Simulation summary

At the r²SCAN+rVV10//rev-vdW-DF2 level, CHCC adsorbate on Al/Cu-terminated η2-CuAl(001) slab (axes b < c < a) (remark: the same calculation in rev-vdW-DF2 missed its lab check) shows a formation energy w.r.t. CH4(g) + H2(g) of 5.48 eV.
At the RPBE//rev-vdW-DF2 level, Rh(100)-adsorbed Rh(CH3C(O)CHC(CH2)O)(CO)2 (remark: the same calculation in rev-vdW-DF2 missed its lab check) shows a ΔE_form (ref. Rh(s), CH4(g), H2O(g), H2(g)) of 9.49 eV.
At the HSE06 level, H interstitial near the Si(001) interface with HfSiO4 (0.1 Å into the Si from interface 2, the lower (001) face of Si against HfSiO4, bonded to 1 O at charge +1, bonded to 1 Si at charge -1, Fermi level at the VBM of Si, against H2 molecules) (remark: one site in one model; not checked against measurements) shows a defect formation energy in charge state +1 of 0.35 eV.
At the HSE06 level, substitutional Al at the Si site near the interface between SiO2 and the polar faces of 4H-SiC (3.2 Å into the 4H-SiC from interface 1, the Si face, (0001), of 4H-SiC against SiO2, at a site bonded to 4 C, Fermi level at the VBM of 4H-SiC, against fcc Al and Si) (remark: one site in one model; a charge may be bound only by the small cell; a hybrid's energy for a metal is a doubtful reference; not checked against measurements) shows a defect formation energy in charge state 0 of 1.98 eV.
At the r2SCAN level, a neutral Ni vacancy in Ni2Al3 (P-3m1) (rich limits set by the pure elements or spontaneous vacancies, ignoring other compounds) (remark: not checked against measurements) shows an E_f (Ni-rich) of 2.10 eV and an E_f (Al-rich) of 0.50 eV.
At the r2SCAN level, an Al vacancy near the interface of Si3N4 on polar Al0.25Ga0.75N surfaces (3.9 Å into the Al0.25Ga0.75N from interface 2, the N face, (000-1), of Al0.25Ga0.75N against Si3N4, at a site bonded to 4 N, Fermi level at the VBM of Al0.25Ga0.75N, against fcc Al) (remark: one site in one model; the defect moves or rebonds away from this site; not converged with the cell's size; not checked against measurements) shows a defect formation energy in charge state -3 of 13.79 eV.
According to r2SCAN, interstitial H near the interface of Al2O3 on In0.5Ga0.5As(110) (6.0 Å into the amorphous Al2O3 from interface 2, the lower (110) face of In0.5Ga0.5As against Al2O3, bonded to 1 O at charge +1, bonded to 2 Al at charge -1, Fermi level at the VBM of In0.5Ga0.5As, against H2 molecules) (remark: one site in one model; not checked against measurements) has a defect formation energy in charge state +1 of 0.41 eV.
According to rev-vdW-DF2, SiH3SiHSiH3 adsorbed on a CoSi2(111) slab, Si-terminated and precovered with 3.4 EtCp per nm² (surface cell area 1.49 nm²) (remark: this method missed its lab check on clean surfaces; an adsorbate has partly split; the layer has a lower arrangement that the search missed) has a formation energy w.r.t. SiH4(g) + H2(g) of 0.58 eV.
At the rev-vdW-DF2 level, atomically adsorbed hydrogen on Br-covered TaSi2(10-12) (Si-terminated, initial Br coverage 7.9 per nm²) (surface cell area 1.53 nm²) (remark: this method missed its lab check on clean surfaces; the surface itself rearranges; the layer has a lower arrangement that the search missed; may include a further rebuilding of the surface) shows a formation energy referenced to gas-phase H2 of -0.23 eV and a weakening of adsorption relative to the clean surface (positive if weaker) of 0.13 eV.
At the r2SCAN level, a Si vacancy near the interface between SiO2 and relaxed Si0.5Ge0.5(001) (z = 8.9 Å into Si0.5Ge0.5 from interface 2, NN: 2 Ge + 2 Si, E_F = Si0.5Ge0.5 VBM, against Si) (remark: one site in one model; a nearby site is lower; a lower state of another sort isn't counted; not checked against measurements) shows a defect formation energy in charge state -3 of 4.84 eV.
At the rev-vdW-DF2 level, SiHN(C(CH3)(NCH3))(CH3) adsorbate on the Ni/Si-terminated NiSi (010) facet (Miller indices for b < a < c) (remark: this method missed its lab check) shows a ΔE_f [CH4(g)/NH3(g)/SiH4(g)/H2(g) reference] of 1.91 eV.
According to rev-vdW-DF2, atomic H adsorbed on Al-terminated Al3Ti(110) precovered with 21.4 H per nm² (1.4 nm² cell) (remark: this method missed its lab check on clean surfaces; the surface itself rearranges) has a formation energy referenced to gas-phase H2 of 0.13 eV and a weakening of adsorption relative to the clean surface (positive if weaker) of 0.28 eV.
At the optB88-vdW//rev-vdW-DF2 level, NH on Ru/Si-terminated RuSi(110) (CsCl type) with 14.4 Si/nm² precoverage (surface cell area 0.97 nm²) (remark: the same calculation in rev-vdW-DF2 missed its lab check on clean surfaces) shows a formation energy w.r.t. NH3(g) + H2(g) of -0.75 eV and a weakening of adsorption relative to the clean surface (positive if weaker) of -0.62 eV.
At the r2SCAN level, N-doped amorphous In-Ga-O (one N_O, In:Ga = 1:5) (O site originally coordinated by three Ga at 1.84, 1.85 and 2.14 Å, Fermi level at the CBM, relative to ½N2 and ½O2) (remark: a learned potential made the glass; not checked against measurements, and a related check on crystals missed; one site in one model) shows a formation energy in charge state +1 of 5.23 eV and a formation energy in charge state -1 of 4.00 eV.
At the r²SCAN+rVV10//rev-vdW-DF2 level, adsorbed CH3CNCH3 on θ-CuAl2(101) with mixed Al/Cu termination (remark: the same calculation in rev-vdW-DF2 missed its lab check) shows a formation energy relative to CH4(g), NH3(g) and H2(g) of 2.78 eV.
At the HISS level, an interstitial H atom close to the interface of a-Al2O3 with bixbyite-type In2O3(001) (1.2 Å into the amorphous Al2O3 from interface 1, bonded to 1 O at charge +1, bonded to 2 In at charge -1, Fermi level at the VBM of bixbyite In2O3, against H2 molecules) (remark: one site in one model; not checked against measurements) shows a defect formation energy in charge state +1 of -4.03 eV and a defect formation energy in charge state 0 of 2.47 eV.
At the RPBE//rev-vdW-DF2 level, CHCCCHC on Ir(100) (remark: the same calculation in rev-vdW-DF2 missed its lab check) shows a formation energy w.r.t. CH4(g) + H2(g) of 7.15 eV.
According to r2SCAN, F on O's site in amorphous InGaZnO4 of low density (4.75 g/cm³) (at an O site originally bonded to Ga at 1.88 Å, Zn at 2.01 Å, In at 2.26 Å, In at 2.45 Å, Fermi level at the conduction band minimum, against ½F2 and ½O2) (remark: a learned potential made the glass; not checked against measurements; one site in one model; includes a lasting rearrangement of the glass) has a formation energy in charge state +1 of -1.02 eV.
According to r2SCAN, O interstitial defect in the vicinity of the monoclinic HfO2(001)/a-SiO2 interface (5.2 Å into the amorphous SiO2 from interface 2, bonded to 1 O + 2 Si at charge +1, bonded to 2 Si at charge -2, Fermi level at the VBM of monoclinic HfO2, against O2 molecules) (remark: one site in one model; the defect moves or rebonds away from this site; not converged with the cell's size; not checked against measurements) has a defect formation energy in charge state -2 of 4.50 eV.
According to rev-vdW-DF2, CH3CH2CH adsorbed on Mo/Si-terminated tetragonal MoSi2(110) (remark: this method missed its lab check) has a formation energy w.r.t. CH4(g) + H2(g) of 1.57 eV.
At the HSE06 (relaxed in HSE06) level, H at an interstitial site in amorphous In-Ga-Sn oxide (In:Ga:Sn = 4:1:1 at. ratio) (site-averaged, Fermi level at the conduction band minimum (n-type limit), ½H2 reference) (remark: a learned potential made the glass; not checked against measurements) shows a formation energy in charge state +1 of -1.18 eV and an E_form at charge -1 (only hydride sites included at charge -1) of 1.48 eV.
At the r²SCAN+rVV10//rev-vdW-DF2 level, HfCp(NH)Cl3 adsorbed on Hf/N-terminated HfN(100) (remark: the same calculation in rev-vdW-DF2 missed its lab check) shows a formation energy relative to Hf(s), CH4(g), HCl(g), NH3(g) and H2(g) of -5.03 eV.
At the r²SCAN+rVV10//rev-vdW-DF2 level, adsorbed Al(CH3) on RhAl(110) (mixed Al/Rh termination, P precoverage 5.9 nm⁻²) (surface cell area 1.01 nm²) (remark: the same calculation in rev-vdW-DF2 missed its lab check on clean surfaces; the surface itself rearranges) shows an E_form (ref. Al(s), CH4(g), H2(g)) of -1.12 eV and a weakening of adsorption relative to the clean surface (positive if weaker) of -0.10 eV.
At the rev-vdW-DF2 level, NH2 adsorbed on Al/Co-terminated CoAl(110) precovered with 6.6 AlCl per nm² (0.91 nm² cell) (remark: this method missed its lab check on clean surfaces) shows a formation energy w.r.t. NH3(g) + H2(g) of -0.42 eV and a weakening of adsorption relative to the clean surface (positive if weaker) of 0.21 eV.